Computed values

With rev-vdW-DF2, we obtain for the band of the umbrella of SiH3 bonded to Ge (one mode per cell) at the reacting site after the step SiH3Cl(g) → SiH3* + Cl* (at neighbouring atoms of two dimers in one row (bare Ge and bare Ge)) on otherwise H-passivated Si(001)-(2×1) surface (simulation cell of 2.4 nm²) (remark: not checked against measurements; the product may have lower forms) an IR band intensity per simulation cell (electric field along the surface normal) of 120 km/mol.